{"formula": "pyrite-type SiP2", "sg": "Pa-3", "xc": "DFT-r2SCAN", "lowest principal plasma energy [eV]": 2.80, "solar absorptance of a flat surface [%]": 56, "Q_LSP (−ε′/ε″) at 532 nm": 0.00, "reflectivity at 532 nm [%]": 49, "visible light transmittance of a film 10 nm thick [%]": 21, "ΔR between polarizations at 532 nm [points]": 0}
{"formula": "MgPtGe", "sg": "F4̄3m", "case": "wavelength: 532, thickness: 10", "xc": "DFT-PBEsol", "lowest principal plasma energy [eV]": 7.09, "second-largest principal plasma energy ħω_p as a fraction of the largest": 1, "reflectivity at 532 nm [%]": 65, "Q_LSP (−ε′/ε″) at 532 nm": 1.42, "color coordinate L*": 86, "CIELAB a*": -2}
{"formula": "Y3Sc6Tl2PbC3", "sg": "P4/mmm", "case": "wavelength: 633, thickness: 10", "xc": "DFT-r2SCAN", "lowest principal plasma energy [eV]": 1.49, "second-largest principal plasma energy ħω_p as a fraction of the largest": 1, "reflectivity at 633 nm [%]": 48, "Q_LSP (−ε′/ε″) at 633 nm": 0.00, "color coordinate L*": 75, "CIELAB a*": 1}
{"formula": "YRuSn₂", "sg": "Cmcm", "case": "wavelength: 633, thickness: 10", "xc": "DFT-PBEsol", "lowest principal plasma energy [eV]": 2.41, "reflectivity at 633 nm [%]": 47, "Q_LSP (−ε′/ε″) at 633 nm": 0.00, "color coordinate L*": 76, "CIELAB a*": -4, "b* component in CIE L*a*b* color space": 2}
{"formula": "Cu₃GaS₄", "sg": "I4̄2m", "xc": "DFT-r2SCAN", "lowest principal plasma energy [eV]": 3.58, "solar absorptance of a flat surface [%]": 51, "visible light transmittance of a film 200 nm thick [%]": 23}
{"formula": "SeIBr₂", "sg": "Imm2", "xc": "r2SCAN+rVV10", "lowest principal plasma energy [eV]": 0.22, "solar absorptance of a flat surface [%]": 48, "Q_LSP (−ε′/ε″) at 633 nm": 0.00, "reflectivity at 633 nm [%]": 55, "visible light transmittance of a film 10 nm thick [%]": 32, "ΔR between polarizations at 633 nm [points]": 69}
{"formula": "CaY₂Te₃", "sg": "C2/m", "xc": "r2SCAN+rVV10", "lowest principal plasma energy [eV]": 3.38, "solar absorptance of a flat surface [%]": 54, "Q_LSP (−ε′/ε″) at 633 nm": 0.00, "reflectivity at 633 nm [%]": 13, "visible light transmittance of a film 200 nm thick [%]": 7, "ΔR between polarizations at 633 nm [points]": 2}
{"formula": "CaYPd", "sg": "Pnma", "case": "wavelength: 633, thickness: 10", "xc": "DFT-PBE", "lowest principal plasma energy [eV]": 1.74, "reflectivity at 633 nm [%]": 56, "Q_LSP (−ε′/ε″) at 633 nm": 0.48, "color coordinate L*": 76, "CIELAB a*": 0.00, "b* component in CIE L*a*b* color space": 13}
{"formula": "ZrBr₂", "sg": "P3̄m1", "case": "wavelength: 633, thickness: 10", "xc": "DFT-PBE", "lowest principal plasma energy [eV]": 0.42, "lowest plasmon excitation energy [eV]": 1.99, "photon-energy span of the optically clear window above the lowest-lying plasmon mode [eV]": 0.00, "width of the hyperbolic energy window [eV]": 1.53}
{"formula": "AcGeTe₄", "sg": "Pmn2₁", "case": "wavelength: 633, thickness: 10", "xc": "r2SCAN+D4", "lowest principal plasma energy [eV]": 0.26, "reflectivity at 633 nm [%]": 35, "Q_LSP (−ε′/ε″) at 633 nm": 0.00, "color coordinate L*": 69, "CIELAB a*": -5, "b* component in CIE L*a*b* color space": -2}
{"formula": "BaSb2Po5", "sg": "P4/mmm", "xc": "DFT-r2SCAN", "lowest principal plasma energy [eV]": 7.48, "solar absorptance of a flat surface [%]": 8, "Q_LSP (−ε′/ε″) at 633 nm": 6.80, "reflectivity at 633 nm [%]": 94, "visible light transmittance of a film 10 nm thick [%]": 51, "ΔR between polarizations at 633 nm [points]": 3}
{"formula": "InHf₂N₃", "sg": "R3̄m", "xc": "r2SCAN+rVV10", "lowest principal plasma energy [eV]": 1.32, "solar absorptance of a flat surface [%]": 64, "Q_LSP (−ε′/ε″) at 633 nm": 0.00, "reflectivity at 633 nm [%]": 36}